Computed values

## monoclinic AgBaO8S2 (C2/m)
DFT-r2SCAN results
volumetric mass density: 4.01 g cm⁻³
formation energy with respect to competing phases: 43 meV atom⁻¹
cohesive energy: 4.48 eV/atom

## hexagonal PtSb2Zr6 (P-62m)
DFT-r2SCAN results
volumetric mass density: 8.26 g cm⁻³
formation energy with respect to competing phases: -47 meV atom⁻¹
cohesive energy: 5.80 eV/atom
density of states at the Fermi level: 0.65 per eV per atom

## monoclinic Cd3O2S (Cc), nonmagnetic calculation
DFT-r2SCAN results
volumetric mass density: 5.91 g cm⁻³
cohesive energy: 2.99 eV/atom

## tetragonal AlHg2Ni2Rh3Zn3 (I4mm)
DFT-r2SCAN results
volumetric mass density: 11.18 g cm⁻³
formation energy with respect to competing phases: 80 meV atom⁻¹
cohesive energy: 3.51 eV/atom
density of states at the Fermi level: 0.41 per eV per atom